Compound; Symmetry; System; Functional; Remark; Surface energy γ [J/m2]; experiment
β-mercuric sulfide(1 1 0) slab; -; 6.2 Å thick film; PBE; -; 0.2; -
Ti2GeSi3; P2/c; (001) surface, 8.6 Å film; rev-vdW-DF2; doubtful: it includes the strain energy of another functional's geometry; 2.0; -
InGaAsSb; R3m; (11-20) surface, 4.4 Å film; r2SCAN; -; 0.3; -
ordered W0.5Mo0.5Ge0.5Si1.5(0 1 0) slab; No. 38; 9.2 Å thick film; PBE; -; 2.0; -
Pt2Mo-type VNi2; Immm; (001) surface, 11.4 Å film; MEAM (force field); -; 2.4; -
InGaAlP3(11-20) slab; No. 156; 5.9 Å thick film; PET-MAD-S 1.6 (machine-learned potential); -; 0.9; -
ordered Cd0.5Zn0.5O(11-20) slab; No. 160; 5.1 Å thick film; PBEsol+D3; doubtful: it includes the strain energy of another functional's geometry; 1.2; -
NbMoCr2N2; P4mm; (110) surface, 4.2 Å film; LDA; doubtful: it includes the strain energy of another functional's geometry; 2.4; -
Hf3As2S3(10-10) slab; No. 189; 6.2 Å thick film; PBEsol; -; 1.7; -
WGeSi; Cmmm; (010) surface, 16.2 Å film; PBE; -; 1.7; -
CoAgSn2(0 1 0) slab; No. 31; 6.9 Å thick film; r2SCAN; doubtful: it includes the strain energy of another functional's geometry; 0.7; -
zincblende gallium(III) nitride(1 1 0) slab; -; 6.4 Å thick film; LDA; doubtful: it includes the strain energy of another functional's geometry; 2.0; -
In2GaP3(0 1 0) slab; No. 44; 18.2 Å thick film; PET-OMAD-S (machine-learned potential); -; 0.7; -
LaCuCoGe2(1 0 0) slab; No. 119; 8.3 Å thick film; PET-OMat-S (machine-learned potential); -; 1.1; -
α-tungsten disilicide(1 1 0) slab; -; 13.6 Å thick film; PET-OMat-S (machine-learned potential); -; 2.0; -
Ta6C2N; P312; (11-20) surface, 10.8 Å film; PBE; -; 3.5; -
RuPt; Pmn21; (100) surface, 4.1 Å film; r2SCAN; -; 2.5; -
CoCu(1 0 0) slab; No. 12; 8.2 Å thick film; PET-OMat-S (machine-learned potential); -; 1.6; -
Hf; Fm-3m; (110) surface, 9.4 Å film; rSCAN; doubtful: it includes the strain energy of another functional's geometry; 1.8; -
L10 NiAu(1 1 0) slab; -; 6.3 Å thick film; PET-OMat-S (machine-learned potential); -; 1.4; -
Hg2PBr(11-20) slab; No. 160; 6.4 Å thick film; PBEsol; -; 0.1; -
FeCo5(0 0 1) slab; No. 10; 6.0 Å thick film; PBEsol; -; 2.5; -
Cd2PCl(11-20) slab; No. 160; 8.6 Å thick film; r2SCAN+D4; -; 0.3; -
hcp zirconium(0001) slab; -; 10.3 Å thick film; PBE; -; 1.6; Zr (α (hcp), P63/mmc): mean surface energy = 1.9 J/m²
β-manganese dioxide(0 0 1) slab; -; 5.8 Å thick film; SevenNet-0 (machine-learned potential); not the ground state; 1.5; -
TaW2Si6(0 0 1) slab; No. 69; 20.7 Å thick film; LDA; doubtful: it includes the strain energy of another functional's geometry; 2.7; -
tricobalt boride(0 0 1) slab; No. 62; 6.5 Å thick film; PET-OMat-S (machine-learned potential); -; 2.7; -
Ni2GeSi; Pmn21; (010) surface, 10.7 Å film; PET-OMat-S (machine-learned potential); -; 1.5; -
SrAl2Si2; P-3m1; (11-20) surface, 6.3 Å film; r2SCAN; doubtful: it includes the strain energy of another functional's geometry; 0.9; -
matlockite-type yttrium oxychloride(1 0 0) slab; -; 7.8 Å thick film; PBEsol; -; 0.9; -
ordered Ta0.5Nb0.5As0.5P0.5(0 1 0) slab; No. 44; 6.8 Å thick film; vdW-DF-cx; doubtful: it includes the strain energy of another functional's geometry; 2.8; -
ordered GaP0.2As0.8(11-20) slab; No. 160; 4.0 Å thick film; PBE; -; 0.4; -